amorphous InGaZnO4, Zn atom (bonded to 4 O; 3.76 Å from the defect) at an O vacancy holding two H (charge 0; as two H on metals; the missing O was bonded to 1 In, 1 Ga and 1 Zn; nearest metals Ga at 1.8 Å, Zn at 2.2 Å, In at 2.3 Å, Zn at 2.8 Å and Ga at 3.6 Å) by r²SCAN (remark: not checked against measurements; a learned potential made the glass; includes a lasting rearrangement of the glass; with the core hole its sign may differ) -> initial-state Zn 1s core-level shift (CLS) from the mean Zn binding energy in the defect-free film 0.23 eV, Zn 1s binding energy shift in the initial-state approximation, relative to the same atom without the defect 0.21 eV